Simulation summary

Calculations on FeZn3 (space group P63/mmc) with r2SCAN meta-GGA yield an enthalpy of formation of 0.00 eV per atom.